| Crystal | Symmetry | Functional | Result |
|---|---|---|---|
| Na2Cm(CO3)(PO4) | P21/m | r2SCAN | net moment 0.00 μB per formula unit |
| Sc5CoIn4 | P4/mmm | r2SCAN | field gradient Vzz (Co) 3.78 ×10²¹ V/m²; field gradient's asymmetry (Co) 0.00; quadrupole coupling size (Co) 38.4 MHz; highest NQR line (Co) 8.23 MHz |
| Ru5TiZr2B2 | #127 | r2SCAN | nearest neighbours (Ru–B) 2.21 Å; nearest neighbours (Ti–Ru) 2.63 Å; nearest neighbours (Zr–B) 2.67 Å |
| AgNdBaS3 | #63 | r2SCAN+rVV10 | hole mass (along a) 0.61 m_e; hole mass (along c) 1.1 m_e; hole mass (along b) 1.2 m_e |
| GaMnCr | #107 | r2SCAN | colour CIELAB (L*) 77; colour CIELAB (a*) -4; colour CIELAB (b*) 5; colour CIELAB (C*) 6 |
| Ga2CuPt4Ni | #123 | r2SCAN | mean Bader charge (Ni) 0.39 e; mean Bader charge (Pt) -0.64 e; mean Bader charge (Cu) 0.38 e; mean Bader charge (Ga) 0.91 e |
| IrNi14Fe | #38 | r2SCAN | volume 10.9 Å³ per atom |
| MnBa2S4 | #62 | r2SCAN+rVV10 | elastic constant (C11) 85.3 GPa; elastic constant (C12) 32.4 GPa; elastic constant (C13) 31.4 GPa; elastic constant (C22) 76.2 GPa; elastic constant (C23) 22.5 GPa; elastic constant (C33) 60.6 GPa |
| Yb5Ge4 | #62 | r2SCAN | electrons per atom (filled shells, Yb 5d) 1.8; band centre from the Fermi level (filled shells, Yb 5d) -2.85 eV; electrons per atom (filled shells, Yb 4f) 13.6; band centre from the Fermi level (filled shells, Yb 4f) -0.71 eV; electrons per atom (filled shells, Ge 4s) 1.2; band centre from the Fermi level (filled shells, Ge 4s) -8.15 eV |
| Ir2MnMo | #123 | r2SCAN | absorption of a small sphere in water (400 to 700 nm) 6.6 μm²/μm³; absorption of a small sphere in water (700 to 1350 nm) 3.0 μm²/μm³ |
| Zn2AgCaF8 | #119 | r2SCAN | electrons per atom (filled shells, Ag 4d) 9.3; band centre from the valence band top (filled shells, Ag 4d) -1.82 eV; electrons per atom (filled shells, Zn 3d) 9.9; band centre from the valence band top (filled shells, Zn 3d) -3.41 eV; electrons per atom (filled shells, F 2p) 5.8; band centre from the valence band top (filled shells, F 2p) -2.49 eV |
| Zn2FrF6 | #162 | r2SCAN | states at Fermi level with spin-orbit coupling 0.53 per eV per atom |